Calculated properties

formula, system, theory, remark, result
am-InGaZnO₄, "Ga atom (bonded to 4 O; 3.45 Å from the defect) at an O vacancy (charge +2; the missing O was bonded to 3 In and 1 Ga; nearest metals Ga at 2.2 Å, In at 2.2 Å, In at 2.3 Å, In at 2.6 Å and Ga at 3.4 Å)", LAK on r²SCAN geometries, such values missed their lab check; a learned potential made the glass, ⁷¹Ga C_Q 14.9 MHz
amorphous InGaZnO_x (In/Ga/Zn molar ratio 1/1/2), "Ga atom (bonded to 4 O at 1.81 to 1.92 Å), defect-free, quenched sample 4", r2SCAN meta-GGA, such values missed their lab check; a learned potential made the glass, ⁷¹Ga C_Q 26.9 MHz; asymmetry parameter η of the electric field gradient tensor 0.35
amorphous In-Ga-Zn oxide (In:Ga:Zn = 1:3:2), "Ga atom (bonded to 5 O; 3.18 Å from the defect) at an O vacancy holding one H (charge -1; as H on metal; the missing O was bonded to 3 Ga; nearest metals Ga at 1.4 Å, In at 2.1 Å, Zn at 2.4 Å, Ga at 3.3 Å and Ga at 3.4 Å)", r2SCAN meta-GGA, "such values missed their lab check; a learned potential made the glass; metals trap two of the electrons, and in HSE06 such forms are almost never as stable as charge +1", ⁷¹Ga C_Q 20.3 MHz; asymmetry parameter η of the electric field gradient tensor 0.59
In-Ga-O in the amorphous phase (In:Ga at. ratio 3:1), "Ga atom (neighbours O at 1.86, 1.91 and 1.97 Å; H at 1.54 Å; nearest metal In at 3.15 Å; 1.54 Å from the defect) at interstitial H (charge -1; as H on metal; nearest metals Ga at 1.5 Å, Ga at 3.0 Å, In at 3.0 Å, Ga at 3.1 Å and Ga at 3.2 Å)", HSE06 on r²SCAN geometries, such values missed their lab check; a learned potential made the glass; usually not the lowest form at this charge, ⁷¹Ga C_Q 30.9 MHz; asymmetry parameter η of the electric field gradient tensor 0.83